{"compound": "dissociation of adsorbed H2 into 2 H adatoms on Ru(0001) with CO preadsorbed at 5.9 nm⁻²", "system": "periodic surface cell of 1.02 square nanometres", "method": "harmonic transition-state theory on RPBE//rev-vdW-DF2", "lg(k_rev/s⁻¹) at 300 °C, site-normalised, unit coverages": 8.0, "log10 of the reactive sticking coefficient at 300 °C, neglecting site blocking by the layer": -1.3}
{"compound": "alpha-alumina", "system": "lanthanum-on-aluminum substitution next to a fluorine-on-oxygen substitution, charge state 0, total spin 1/2, approximate point group C1", "method": "HSE06 hybrid DFT", "remark": "this charge is never the stable one", "summed spin population Σρ(Al) [electrons]": 0.42, "summed spin population Σρ(F) [electrons]": 0.13, "summed spin population Σρ(La) [electrons]": 0.19, "summed spin population Σρ(O) [electrons]": 0.27}
{"compound": "amorphous In2O3", "system": "In atom (with a share of the trapped electrons; neighbours O at 2.12, 2.13 and 2.14 Å; nearest metal In at 2.88 Å; 1.76 Å from the defect) at an O vacancy (charge 0; the missing O was bonded to 3 In; nearest metals In at 1.8 Å, In at 2.0 Å, In at 2.6 Å, In at 3.5 Å and In at 3.8 Å)", "method": "LAK ΔSCF on r2SCAN geometries", "remark": "not checked against measurements; a learned potential made the glass; the structure isn't a minimum in HSE06", "In 3d core-level shift (CLS) from the mean In binding energy in the pristine film [eV]": -0.20}
{"compound": "Ti2AlC", "space_group": "P63/mmc", "system": "Na migration by the interstitial mechanism", "method": "PBEsol on r2SCAN geometries", "remark": "not checked against measurements", "migration barrier within the (001) plane [eV]": 0.18, "upper bound on the 3D migration barrier [eV]": 7.46, "solution energy at the highest saddle point, relative to bulk Na [eV]": 3.73}
{"compound": "MoF2* dissociation to MoF* and F* on Mo/Si-terminated t-MoSi2(110)", "method": "optB88-vdW//rev-vdW-DF2", "remark": "the same calculation in rev-vdW-DF2 missed its lab check", "transition-state energy relative to the adsorbed reactant [eV]": 0.74}
{"compound": "AlH2(dmap) adsorbed on Al/Cu-terminated θ-CuAl2(101)", "system": "dmap: 1-dimethylamino-2-propoxide", "method": "rev-vdW-DF2", "remark": "this method missed its lab check; a bond is so stretched that an adsorbate may be little more than its pieces", "surface binding energy of the adsorbate, Eb (negative if bound) [eV]": -1.74, "formation energy with Al(s), CH4(g), H2O(g), NH3(g) and H2(g) as reference species [eV]": 1.99}
{"compound": "zinc-blende GaP", "space_group": "F-43m", "system": "O on P's site next to Si on Ga's site, charge 0, atom: Si with 1 O at 1.62 Å and 3 P at 2.26 to 2.37 Å, part of the defect", "method": "HSE06 ΔSCF on r2SCAN geometries", "remark": "such values missed their lab check; one k-point can split like atoms by about 0.3 eV; the frozen core may make Si's shifts 10 to 20% too large", "Si 2p BE shift referenced to the silicon-on-gallium defect with charge +1 [eV]": -0.13}
{"compound": "Co at the Σ5 (310)[001] symmetric tilt grain boundary in fcc Ir", "system": "sitting substitutionally on Ir positions, solute excess counted as 4.28 solute atoms per nm²", "method": "PBEsol + Landauer transport", "remark": "the same calculation in r2SCAN missed its lab check on pure metals' clean boundaries; the solute hardly binds there; the solute's site lies off the boundary plane; the functionals differ widely on the added resistance; what a magnetic solute adds depends strongly on the functional; may not be converged", "specific resistance of the spin-up channel [fΩ m²]": 1.49, "specific resistance of the spin-down channel [fΩ m²]": 1.45}
{"compound": "RhAl", "space_group": "Pm-3m", "system": "Sc migration by the vacancy mechanism, on Rh's site, paired with a vacancy of Rh", "method": "PBEsol on r2SCAN geometries", "remark": "not checked against measurements; an upper bound; activation energies built on it missed their lab check", "3D migration barrier [eV]": 3.77, "highest transition-state energy among the impurity hops, referenced to the ground-state impurity–vacancy complex [eV]": 1.81}
{"compound": "a shorted capacitor of tetragonal (P4mm) KNbO3 (001) between Ni-ended NiAl(001) electrodes", "system": "16 cation planes thick, ending in NbO2 below and KO above, CsCl-type NiAl strained to fit the film, abrupt single-domain model, polarized toward the top interface, reached by spontaneous reversal from the opposite polarity", "method": "r2SCAN+rVV10", "remark": "not checked against measurements; sensitive to the k-mesh; carriers spilled into the film in r2SCAN+rVV10, so barriers and fields reflect a pinned band edge, not the interface", "E⊥ in the film (normal to the film plane, negative if opposing P) [MV/cm]": -0.5}
{"compound": "AlN (aluminum nitride)", "system": "missing nitrogen atom next to a gallium-on-aluminum substitution, charge 0, spin 1/2, about C1 symmetry, nucleus: N with 3 Al at 1.86 to 1.87 Å and 1 Ga at 1.99 Å, 1.99 Å from the atom with the most spin", "method": "r2SCAN on HSE06 geometries", "¹⁴N NQCC [MHz]": 0.92, "∫(ρ↑ − ρ↓) dV over the atom's Voronoi cell [electrons]": 0.070}
{"compound": "bixbyite Y2O3(111) with 9.3 O nm⁻² substituted by S, starting from the clean surface", "system": "reaction O(surface) + 1/2 S2(g) → S(surface) + 1/2 O2(g), in-plane supercell area: 1.94 nm2", "method": "HSE06//r2SCAN+rVV10", "remark": "not checked against measurements; a rebuilt layer, which a real surface needn't reach", "mean energy change of the reaction on going from zero to this coverage [eV]": 1.80}